{"formula": "Ba3Sr6Mg", "sg": "P21/m", "xc": "r²SCAN", "barium 5p occupation number per atom": 6.0, "occupied Ba 5p band center relative to the Fermi level [eV]": -14.68}
{"formula": "Y6Au5", "sg": "Immm", "xc": "r²SCAN", "yttrium 4d occupation number per atom": 2.1, "occupied Y 4d band center relative to the Fermi level [eV]": -2.37, "gold 5d occupation number per atom": 9.6, "occupied Au 5d band center relative to the Fermi level [eV]": -5.14}
{"formula": "Hg2SO4", "sg": "P2/c", "xc": "r²SCAN+rVV10", "mercury 5d occupation number per atom": 9.9, "mean energy of the filled mercury 5d states measured from the valence band edge [eV]": -5.15, "sulfur 3p occupation number per atom": 1.2, "mean energy of the filled sulfur 3p states measured from the valence band edge [eV]": -6.65, "oxygen 2p occupation number per atom": 4.9, "mean energy of the filled oxygen 2p states measured from the valence band edge [eV]": -3.57}
{"formula": "SrSn2GeBr8", "sg": "P2/m", "xc": "r²SCAN+rVV10", "bromine 4p occupation number per atom": 5.4, "mean energy of the filled bromine 4p states measured from the valence band edge [eV]": -2.77}
{"formula": "La9Ru4In5", "sg": "I4/mmm", "xc": "r²SCAN", "indium 5s occupation number per atom": 1.2, "occupied In 5s band center relative to the Fermi level [eV]": -5.57, "indium 5p occupation number per atom": 2.0, "occupied In 5p band center relative to the Fermi level [eV]": -1.60}
{"formula": "C9H10ClNO2", "sg": "P-1", "xc": "r²SCAN+rVV10", "nitrogen 2p occupation number per atom": 3.4, "mean energy of the filled nitrogen 2p states measured from the valence band edge [eV]": -7.16, "chlorine 3p occupation number per atom": 5.7, "mean energy of the filled chlorine 3p states measured from the valence band edge [eV]": -1.17}
{"formula": "V3CrRh", "sg": "C2/m", "xc": "r²SCAN", "vanadium 3d occupation number per atom": 3.9, "occupied V 3d band center relative to the Fermi level [eV]": -1.76, "chromium 3d occupation number per atom": 5.2, "occupied Cr 3d band center relative to the Fermi level [eV]": -1.92, "rhodium 4d occupation number per atom": 8.2, "occupied Rh 4d band center relative to the Fermi level [eV]": -3.68}
{"formula": "Ca2Au8Zn3Ga", "sg": "C222", "xc": "r²SCAN", "gold 5d occupation number per atom": 9.8, "occupied Au 5d band center relative to the Fermi level [eV]": -4.83, "zinc 3d occupation number per atom": 10, "occupied Zn 3d band center relative to the Fermi level [eV]": -7.70, "gallium 4s occupation number per atom": 1.5, "occupied Ga 4s band center relative to the Fermi level [eV]": -6.78}
{"formula": "Mn3Fe2Ti(PO4)6", "sg": "P1", "xc": "r²SCAN+U", "phosphorus 3p occupation number per atom": 1.0, "mean energy of the filled phosphorus 3p states measured from the valence band edge [eV]": -6.26, "oxygen 2p occupation number per atom": 5.0, "mean energy of the filled oxygen 2p states measured from the valence band edge [eV]": -4.07}
{"formula": "Rh4CuAl3", "sg": "R-3m", "xc": "r²SCAN", "rhodium 4d occupation number per atom": 8.5, "occupied Rh 4d band center relative to the Fermi level [eV]": -2.77, "copper 3d occupation number per atom": 9.7, "occupied Cu 3d band center relative to the Fermi level [eV]": -2.41, "aluminum 3p occupation number per atom": 2.0, "occupied Al 3p band center relative to the Fermi level [eV]": -4.09}
{"formula": "Fe2Si", "sg": "P4/mmm", "xc": "r²SCAN", "iron 3d occupation number per atom": 7.0, "occupied Fe 3d band center relative to the Fermi level [eV]": -2.27, "silicon 3p occupation number per atom": 2.9, "occupied Si 3p band center relative to the Fermi level [eV]": -5.26}
{"formula": "LiMn(SO4)(OH)", "sg": "P21/c", "xc": "r²SCAN+U", "oxygen 2p occupation number per atom": 5.0, "mean energy of the filled oxygen 2p states measured from the valence band edge [eV]": -4.53}